optB88-vdW//r2SCAN+rVV10 predicts that bis(ethylcyclopentadienyl)ruthenium adsorbed on a full inhibitor layer of diethyl disulfide (bound by Et2S2 → 2 C2H5S*; 2.8 per nm²) on bare TiN(100) (1.78 nm² cell) (remark: not checked against measurements; its electronic state is in doubt) has an E_ads of the molecule (negative = bound) of -0.83 eV.
transition-state theory on optB88-vdW//r2SCAN+rVV10 gives tetrakis(ethylmethylamido)hafnium adsorbed on hydroxylated monoclinic HfO2(-111) surface with 2.3 terminal and 2.3 bridging OH groups per nm² (cell footprint 1.31 nm²) (remark: not checked against measurements) an Arrhenius activation energy Ea,des for desorption of the intact molecule, T = 250 °C of 2.06 eV, a log10 of the molecular desorption rate constant in s⁻¹ at 150 °C of 0.7, a log10 of the molecular desorption rate constant in s⁻¹ at 250 °C of 5.4, a log10 of the molecular desorption rate constant in s⁻¹ at 350 °C of 8.5 and a log10 of the molecular desorption rate constant in s⁻¹ at 450 °C of 10.8.
transition-state theory on optB88-vdW//r2SCAN+rVV10 gives the reaction O-H* + Ru(EtCp)2 → O-Ru(EtCp)* + EtCpH (Ru(EtCp)2 = bis(ethylcyclopentadienyl)ruthenium) at a full inhibitor layer of 2,2,6,6-tetramethyl-3,5-heptanedione (enol) (bound by Hthd + OH* → C11H19O2* + H2O; 1.4 per nm²) on amorphous SiO2 with 4.1 OH per nm² (1.45 nm² cell, gas at 10 Pa) (remark: not checked against measurements; one patch of a glass that a learned potential made; the reference layer relaxed to a lower form; the slab has a lower form; with estimated vibrations) a common logarithm of the net per-site reaction rate in s⁻¹ at 150 °C, competition from other reactions ignored of -27.4, a common logarithm of the net per-site reaction rate in s⁻¹ at 250 °C, competition from other reactions ignored of -22.6 and a common logarithm of the net per-site reaction rate in s⁻¹ at 350 °C, competition from other reactions ignored of -19.4.
transition-state theory on r2SCAN+rVV10 gives the reaction MoF6 → MoF5* + F* on 1 ML H(fcc)/Ru(0001) (1.01 nm² supercell, gas pressure 10 Pa) (remark: this method missed its lab check on sticking probabilities; another reaction may be faster; the saddle may be that of another motion) a log10 kr (reverse reaction, kr in s⁻¹) at 250 °C of 12.0.
optB88-vdW//r2SCAN+rVV10 predicts that the reaction HfCp2Cl2 → C10H9Cl2Hf* + H* (by C-H scission; HfCp2Cl2 = dichlorobis(cyclopentadienyl)hafnium) at a full inhibitor layer of butanethiol (bound by BuSH → C4H9S* + ½ H2; 6.1 per nm²), less one molecule per cell, on clean W(110) surface (cell footprint 1.48 nm²) (remark: not checked against measurements; the inhibitors move aside, over an unknown barrier; the reference layer relaxed to a lower form) has an energy of the transition state with respect to the separated reactants of 2.08 eV, a reaction barrier from the adsorbed state of 2.91 eV, a ΔETS = ETS(with inhibitor) − ETS(without inhibitor), best site on each surface of 3.62 eV and an energy of the adsorbed products relative to the separated reactants of 1.46 eV.
r2SCAN+rVV10 predicts that dichlorodimethylsilane adsorbed on clean Cu(111) surface (cell footprint 0.88 nm²) has a shortest Cl–Cu distance between the molecule and the surface (Cl in the molecule, Cu in the surface) of 3.00 Å and a Bader net charge of the adsorbate of -0.02 e.